Computed values

DFT-HSE06 predicts that a (110) film of Pd3Te (about 14 Å thick, with Zr for the outermost Pd) (remark: doubtful: the cells may differ in a second way, such as a distortion that only some of them made, so their differences needn't come from the stated change) has a WF of 4.70 eV.
SevenNet-l3i5 (machine-learned potential) gives AgPdF₄ in P2₁/c, monoclinic a ΔHf of -1.26 eV/atom.